{"formula": "the gas-phase protolysis WOF4 + CH3CH(CH3)OH → WO(CH3CH(CH3)O)F3 + HF", "xc": "PBE0-D3(BJ)//ωB97X-D3(BJ)", "remark": "the same calculation in ωB97M-V missed its lab check on transition metals' reaction enthalpies", "H(products) − H(reactants) at 298 K [kJ mol⁻¹]": -6.3}
{"formula": "wurtzite ZnO(10-10) hydroxylated to 3.0 terminal and 3.0 bridging OH plus 3.0 adsorbed H2O per nm²", "case": "surface O atom (bonded to H and Zn, and to Hf of the adsorbate; donating an H bond to O; 0.1 Å below the adsorbate-free surface's top heavy atom) beside the adsorbed product of the step O-H* + Hf(NEtMe)4 → O-Hf(NEtMe)3* + HNEtMe, 0.75 nm⁻² coverage", "xc": "r²SCAN+rVV10", "remark": "the product may have lower forms", "O-H bond distance [Å]": 0.99, "O-Zn bond distance [Å]": 1.94, "O–Hf(ads) bond length [Å]": 2.11, "H···O distance of the donated hydrogen bond [Å]": 1.73}
{"formula": "amorphous In-Ga-Zn oxide (In:Ga:Zn = 2:3:1)", "case": "Ga atom (bonded to 4 O; 2.63 Å from the defect) at interstitial H (charge +1; as a hydroxyl; nearest metals Ga at 2.6 Å, In at 2.7 Å, In at 2.7 Å, Zn at 3.2 Å and Ga at 3.2 Å)", "xc": "r2SCAN meta-GGA", "remark": "not checked against measurements; a learned potential made the glass; includes a lasting rearrangement of the glass; without the cell's charged background, about 0.2 eV higher per unit of positive charge; with the core hole its sign may differ", "ΔEB(Ga 1s, initial state) with respect to the pristine-film Ga average [eV]": -0.11, "initial-state ΔBE(Ga 1s) vs. the same atom without the defect [eV]": 0.11}
{"formula": "perovskite-phase KNbO3", "case": "(110) epilayer with 0% biaxial strain, sp. gr. R3m, pseudocubic a ≤ b", "xc": "DFT (PBEsol)", "remark": "the same calculation in r2SCAN+rVV10 missed its lab check; the cell is polar, so this may be a frozen ferroelectric's response; one mode may be slightly unstable; r2SCAN+rVV10 missed a lab check of how strain shifts anatase's soft mode", "soft-mode frequency along the a axis [cm-1]": 205, "ω_soft (E ∥ b) [cm-1]": 205, "soft TO mode frequency for E ∥ c [cm-1]": 204, "proportion of the ionic dielectric response along a arising from the soft phonon": 0.71, "ratio of the soft-mode dielectric strength to the ionic permittivity along b": 0.71, "ratio of the soft-mode dielectric strength to the ionic permittivity along c": 0.74}